{"formula": "Sr₂V₂OF₁₀", "sg": "Cmce, No. 64", "xc": "r2SCAN+U", "net magnetization [T]": 0.11, "P(EF) [%]": 100}